Calculated properties

## cubic rhodium [Fm-3m, cubic], randomly distributed substitutional F on Rh sites, 2.9 per 100 lattice sites
LDA on PBEsol geometries results
remark: many defects may have changed form on relaxing
density of states at the Fermi level: 1.2 states/(eV atom)

## bare Ir(111), band of the symmetric Ir-Si stretch of Si bonded to two C and two Ir (mixed with the skeletal bend at Si bonded to two C and two Ir; one mode per cell) at the reacting site after the step SiMe3* → SiMe2* + Me* (earlier: SiMe3(NMe2) dissociates at its bond to NMe2), 1.0 nm² cell
DFT (PBEsol) results
remark: not checked against measurements; the product may have lower forms
IR intensity per cell with the field normal to the surface: 1.3 km/mol

## gaseous acnac, name: the neutral radical of the 4-methylamino-3-penten-2-onato ligand
G0W0@ωB97X-D3(BJ)//ωB97X-D3(BJ) results
remark: not checked against measurements
EB of occupied level 19 (numbered from the HOMO, degenerate levels grouped): 17.2 eV
EB of occupied level 20 (numbered from the HOMO, degenerate levels grouped): 18.8 eV
EB of occupied level 21 (numbered from the HOMO, degenerate levels grouped): 22.0 eV
EB of occupied level 22 (numbered from the HOMO, degenerate levels grouped): 22.9 eV
EB of occupied level 23 (numbered from the HOMO, degenerate levels grouped): 24.0 eV
EB of occupied level 24 (numbered from the HOMO, degenerate levels grouped): 24.8 eV

## hydroxylated monoclinic HfO2(001) (7.6 bridging OH per nm²) with adsorbed ClF3, coverage 0.95 per nm², intact
r2SCAN+rVV10 results
remark: not checked against measurements; partly dissociated, with a bond stretched by over 18%; at best metastable, as a reacted form is lower in r2SCAN+rVV10
adsorption energy (negative if bound): -1.23 eV

## additional nickel atom in the amorphous Si2N2O matrix, charge +1, mean over cells' lowest sites
r2SCAN meta-GGA results
remark: a learned potential made the glass; the guest binds to a flaw of the glass in some cells
Bader charge of Ni: 0.65 e
total spin moment M_tot: 1 μB

## Si self-diffusion along the Σ3 (111)[1-10] symmetric tilt grain boundary in diamond-cubic Si, charge 0
DFT (PBEsol) results
remark: not checked against measurements
vacancy formation energy of Si: 3.48 eV
Si self-interstitial atom formation energy: 2.89 eV

## SiH2I2* → SiHI2* + H* on I-precovered Ni/Si-terminated NiSi(111) (5.2 I/nm²), 1.16 nm² cell
harmonic transition-state theory on r2SCAN+rVV10//rev-vdW-DF2 results
remark: the same calculation in rev-vdW-DF2 missed its lab check on clean surfaces' barriers; the layer rearranges into a higher form than its reference, and a lower one may exist
base-10 logarithm of the reaction probability per incident gas molecule at 300 °C, if not blocked by the layer: -7.9

## tetragonal pentatungsten trisilicide [I4/mcm, tetragonal], W5Si3-type structure, in shear on (110) along [001], other stresses relaxed
r2SCAN meta-GGA results
strain perpendicular to the slip plane at a shear strain of 21%: 3.2 %
strain perpendicular to the slip plane at a shear strain of 24.5%: 4.3 %
strain perpendicular to the slip plane at a shear strain of 25.5%: 4.8 %
strain perpendicular to the slip plane at a shear strain of 26.2%: 5.1 %
strain perpendicular to the slip plane at a shear strain of 27.1%: 5.7 %
strain perpendicular to the slip plane at a shear strain of 28%: 11.9 %